Simulation summary

compound & system & method & remark & result \\
\hline
addition of H$_{2}$O to aqueous [Ca(C$_{4}$H$_{4}$O$_{6}$)(H$_{2}$O)$_{5}$] with loss of H⁺ to form [Ca(C$_{4}$H$_{4}$O$_{6}$)(OH)(H$_{2}$O)$_{5}$]⁻ & ligand, in any protonation state: L-tartrate & ωB97M-V/SMD//B3LYP-D4 with 12 explicit outer waters & this method missed its lab check; the method's mean absolute error on like measurements is 1.6 log units & negative base-10 logarithm of the acid dissociation constant at 25 °C 14.0; standard Gibbs free energy of reaction at 25 °C 79.9 kJ mol⁻¹ \\
the aqueous equilibrium [Ca(C2O4)(H2O)6] ⇌ [Ca(C2O4)(OH)(H2O)5]⁻ + H⁺ & ligand, in any protonation state: oxalate & PBE0-D3(BJ)/SMD//B3LYP-D4 with 12 explicit outer waters & the same calculation in ωB97M-V/SMD missed its lab check; the method's mean absolute error on like measurements is 2.2 log units & negative base-10 logarithm of the acid dissociation constant at 25 °C 12.2 \\
aqueous acid–base equilibrium [Fe(C$_{2}$O$_{4}$)(H$_{2}$O)$_{4}$] ⇌ H⁺ + [Fe(C$_{2}$O$_{4}$)(OH)(H$_{2}$O)$_{3}$]⁻ & ligand, in any protonation state: oxalate & ωB97M-V/SMD//B3LYP-D4 with no outer waters and a literature proton hydration energy & this method missed its lab check; the method's mean absolute error on like measurements is 4.1 log units & negative base-10 logarithm of the acid dissociation constant at 25 °C 9.2; standard Gibbs free energy of reaction at 25 °C 52.3 kJ mol⁻¹ \\